* ordered BaSe₀.₅Te₀.₅ [Pmmn, No. 59], (010) surface, thickness t = 13.5 Å: HSE surface energy per unit area 0.26 J m⁻²